dicobalt hexacarbonyl tert-butylacetylene adsorbed on bare hexagonal La2O3(0001), coverage 0.83 per nm², intact | ωB97M-V//r²SCAN+rVV10 (remark: not checked against measurements) | adsorption energy (negative if bound): -1.43 eV
InMe3 adsorbed on fluorinated MgO(111), with 13.1 bridging F per nm², coverage 1.09 per nm², intact | HSE06-D3//r²SCAN+rVV10 (remark: not checked against measurements) | adsorption energy (negative if bound): -0.68 eV